Simulation summary

With r2SCAN ΔSCF on r2SCAN+rVV10 geometries, we obtain for a surface Hf atom (bonded to 6 O, and to N of the adsorbate; 1.5 Å below the adsorbate-free surface's top heavy atom) beside the adsorbed product of the step O-Hf(NEt2)3* + H2O → O-Hf(NEt2)2(OH)* + HNEt2 (earlier: Hf(NEt2)4 binds at O-H and loses NEt2 as HNEt2) on OH-terminated m-HfO2(-111) (terminal OH: 2.3 nm⁻², bridging OH: 2.3 nm⁻²) (surface concentration Γ = 0.76 nm⁻²) (remark: its lab check passed, but had no case like this; its calibration, in a metal, may not carry over; the product may have lower forms; less sure for a transition metal in a compound) a Hf 4f7/2 core-electron binding energy (CEBE) from the adsorbate-free substrate's vacuum level on a scale anchored to one measured line of 21.43 eV.